DFT results

Zr2Pt4AlSi3 (space group P-4m2) by DFT (r2SCAN) => spectral reflectance R(λ) at 450 nm 44 %, spectral reflectance R(λ) at 550 nm 52 %, spectral reflectance R(λ) at 633 nm 51 %, spectral reflectance R(λ) at 650 nm 51 %
Sr2ZnSi (space group P21/m) by DFT (r2SCAN) => spectral reflectance R(λ) at 450 nm 41 %, spectral reflectance R(λ) at 550 nm 47 %, spectral reflectance R(λ) at 633 nm 51 %, spectral reflectance R(λ) at 650 nm 51 %
Sr₃Ca₂Pt₂ (space group C2/m) by DFT (r2SCAN) => spectral reflectance R(λ) at 450 nm 38 %, spectral reflectance R(λ) at 550 nm 61 %, spectral reflectance R(λ) at 633 nm 63 %, spectral reflectance R(λ) at 650 nm 63 %
La₃YAl₈ (space group P3m1) by DFT (r2SCAN) => spectral reflectance R(λ) at 450 nm 63 %, spectral reflectance R(λ) at 550 nm 61 %, spectral reflectance R(λ) at 633 nm 62 %, spectral reflectance R(λ) at 650 nm 61 %